formula & symmetry & system & theory & remark & result \\
\hline
Si & - & Pt$_{Si}$-Zn$_{Si}$, in its lowest form at each charge & DD-r²SCAN & - & P$_{min}$ (q = 0), lowest principal value of the elastic dipole tensor P$_{ij}$ (P > 0 for expansion) -4.4 eV; intermediate eigenvalue of the elastic dipole tensor in charge state 0 (positive for lattice expansion) 0.4 eV; highest principal component of the elastic dipole tensor, P$_{max}$ (charge state 0, positive for expansion of the host) 0.4 eV \\
3C-SiC & F$\bar{4}$3m, No. 216 & C$_{Si}$-C$_{Si}$, in its lowest form at each charge & DFT-HSE06 & not checked against measurements & algebraically smallest eigenvalue of P$_{ij}$, the elastic dipole tensor, in the +1 charge state with E$_F$ at the valence-band edge (positive if the crystal expands) -29.4 eV; intermediate principal component of the defect elastic dipole in charge state +1, Fermi energy at the valence-band maximum, positive for a defect that expands the host -28.7 eV; most positive principal value of the elastic dipole tensor for charge state +1, Fermi level pinned at the VBM (positive for an expansive defect) -10.9 eV \\